Simulation summary

Na₂CdPb (F4̄3m, cubic), neutral antisite Pb on the Cd sublattice, 32-atom supercell, referenced to the pure elements / PET-OMat-S (machine-learned potential) / energy of formation: 0.0 eV
LaScH4 (R-3m), (11-20) surface, 7.3 Å film / PBE / extent of the slab's atomic coordinates along the surface normal: 5.798 Å / minimum interatomic distance: 1.985 Å
FeB-type titanium monosilicide, (001) surface plane, 4.9 Å thick film / PBEsol / N(E) within ~0.2 eV of EF: 1.150 states/eV per atom
V₂ClF₂Br₃, atomically thin sheet / WC (remark: doubtful) / CBM depth below vacuum: 5.7 eV